Q: What does r2SCAN+rVV10 give for PtInF6 (#12) (remark: without LO-TO splitting)?
A: The highest phonon wavenumber at q = 0 (without LO–TO splitting) is 534 cm⁻¹.

Task: estimate the PBEsol result for RbAu3Si (#160) (remark: without LO-TO splitting).
Answer: highest phonon wavenumber at q = 0 (without LO–TO splitting) 312 cm⁻¹

Task: estimate the SevenNet-0 (machine-learned potential) result for LaCa4Mg (P4/mmm) (remark: without LO-TO splitting).
Answer: highest phonon wavenumber at q = 0 (without LO–TO splitting) 169 cm⁻¹

Task: estimate the PBEsol result for MgNi2Al (P4/mmm) (remark: without LO-TO splitting).
Answer: highest phonon wavenumber at q = 0 (without LO–TO splitting) 326 cm⁻¹

Task: estimate the PBEsol result for ordered Ga0.5Al0.5BP2 (#38) (ε_biax = -2% in the (001) plane) (remark: without LO-TO splitting).
Answer: highest phonon wavenumber at q = 0 (without LO–TO splitting) 689 cm⁻¹

Q: What does PET-MAD-S 1.6 (machine-learned potential) give for CuSn4 (#68) (+2% strain applied along the [010] axis) (remark: doubtful; without LO-TO splitting)?
A: The highest phonon wavenumber at q = 0 (without LO–TO splitting) is 156 cm⁻¹.

Task: estimate the r²SCAN result for Cs2CaI4 (#139) (ε_biax = +0.8% in the (001) plane) (remark: without LO-TO splitting).
Answer: highest phonon wavenumber at q = 0 (without LO–TO splitting) 177 cm⁻¹

Q: What does PBEsol give for HfWSi (#46) (remark: without LO-TO splitting)?
A: The highest phonon wavenumber at q = 0 (without LO–TO splitting) is 423 cm⁻¹.

Task: estimate the GFN1-xTB (tight binding) result for In4N3Sb (R3m) (remark: without LO-TO splitting).
Answer: highest phonon wavenumber at q = 0 (without LO–TO splitting) 467 cm⁻¹

Q: What does r²SCAN give for wolframite-type ScNbO4 (#13) (+1% strain applied along the [001] axis) (remark: without LO-TO splitting)?
A: The highest phonon wavenumber at q = 0 (without LO–TO splitting) is 819 cm⁻¹.

Task: estimate the PBEsol result for MgGaTlSe2Te2 (C2) (remark: without LO-TO splitting).
Answer: highest phonon wavenumber at q = 0 (without LO–TO splitting) 256 cm⁻¹

Q: What does PBEsol give for VPd7 (#225) (remark: without LO-TO splitting)?
A: The highest phonon wavenumber at q = 0 (without LO–TO splitting) is 244 cm⁻¹.

Task: estimate the r²SCAN result for Mg2Cd3S4Se (Imm2) (+1.5% biaxial strain in the (001) plane, other dimensions held) (remark: without LO-TO splitting).
Answer: highest phonon wavenumber at q = 0 (without LO–TO splitting) 357 cm⁻¹

Q: What does r²SCAN give for NaCl-type SnSe (-4.5% strain applied along the [111] axis) (remark: without LO-TO splitting)?
A: The highest phonon wavenumber at q = 0 (without LO–TO splitting) is 35 cm⁻¹.

Task: estimate the PBEsol result for C15b MgCu4Sn (+2% biaxial strain in (001), no Poisson relaxation) (remark: without LO-TO splitting).
Answer: highest phonon wavenumber at q = 0 (without LO–TO splitting) 290 cm⁻¹

Task: estimate the PBEsol result for Ni2GaSb (P-6m2) (remark: without LO-TO splitting).
Answer: highest phonon wavenumber at q = 0 (without LO–TO splitting) 295 cm⁻¹